Calculations on monoclinic In$_{6}$AlAs$_{2}$Sb$_{5}$ in Cm, monoclinic with DFT (LDA) (remark: doubtful: it includes the strain energy of another functional's geometry) yield a formation energy of -0.14 eV per atom.
With DFT (r2SCAN), we obtain for trigonal Sn$_{6}$C$_{5}$Si$_{5}$ in P3m1, trigonal a formation energy of 0.65 eV per atom.
With DFT-PBEsol, we obtain for Sr5Pt4 in C2/m a formation energy of -0.67 eV per atom.
Calculations on FrRb2VTe4 in I-42m with PET-MAD-S 1.6 (machine-learned potential) yield a formation energy of -0.92 eV per atom.